Calculated properties

r2SCAN+rVV10//rev-vdW-DF2 predicts that HiPr-amd adsorbed on Al-terminated θ-CuAl2(001) (HiPr-amd: N,N'-diisopropylacetamidine) (remark: the same calculation in rev-vdW-DF2 missed its lab check on binding energies) has a harmonic Gibbs free energy of adsorption at 10 Pa and 200 °C of -0.36 eV, a harmonic Gibbs free energy of adsorption at 10 Pa and 300 °C of -0.01 eV and a harmonic Gibbs free energy of adsorption at 10 Pa and 400 °C of 0.32 eV.
RPBE//rev-vdW-DF2 predicts that the SiI₃OH–MoSi₂(110) adsorption system (tetragonal substrate, molybdenum/silicon surface termination) (remark: the same calculation in rev-vdW-DF2 missed its lab check on binding energies) has a harmonic Gibbs free energy of adsorption at 10 Pa and 200 °C of 0.10 eV, a harmonic Gibbs free energy of adsorption at 10 Pa and 300 °C of 0.39 eV and a harmonic Gibbs free energy of adsorption at 10 Pa and 400 °C of 0.67 eV.